{"formula": "SnS containing 10^18.8 Na atoms/cm³, grown at 300 °C and anion richness 0.7 (0 = anion-poor, 1 = anion-rich)", "xc": "VASP (PBEsol with hybrid band edges)", "remark": "an upper limit", "log10 of the compensating charge per cm³": 12}
{"formula": "La2Br3Cl3", "sg": "P-6", "xc": "r2SCAN+D3", "formation energy [eV/atom]": -2.6}
{"formula": "LaAlSi (101) surface", "sg": "I41md", "xc": "r2SCAN meta-GGA", "surface energy [J/m2]": 1.2}
{"formula": "NaLaBe4N4", "sg": "I422", "xc": "r2SCAN meta-GGA", "volume [Å³/atom]": 11}
{"formula": "Y2ThTe3", "sg": "P-6m2", "xc": "r2SCAN+rVV10", "magnetic moment [μB/atom]": 0.0}
{"formula": "orthorhombic MnFeP", "sg": "Pnma", "xc": "r2SCAN meta-GGA", "magnetic moment [μB/atom]": 1.3}
{"formula": "Ba2Br4·H2O", "sg": "Pmm2", "xc": "r2SCAN meta-GGA", "formation energy [eV/atom]": -2.0}
{"formula": "Ti4NbSn3", "sg": "P-31m", "xc": "r2SCAN meta-GGA", "formation energy [eV/atom]": -0.3}
{"formula": "Ge2OS (001) surface", "sg": "P21", "xc": "r2SCAN+rVV10", "semilocal ionisation energy [eV]": 5.13, "semilocal electron affinity [eV]": 3.27}
{"formula": "CsCu3S2", "sg": "P-3m1", "case": "interstitial H", "xc": "the study of a defect (r2SCAN+rVV10, against HSE06's band edges)", "defect's formation energy in mid-gap, under the growth that favours it [eV]": 1.56}
{"formula": "B2 ScCu", "sg": "Pm-3m", "xc": "r2SCAN meta-GGA", "magnetic moment [μB/atom]": 0.0}
{"formula": "AlAcO3", "sg": "Pm-3m", "xc": "r2SCAN meta-GGA", "shear modulus [GPa]": 135, "Young's modulus [GPa]": 331}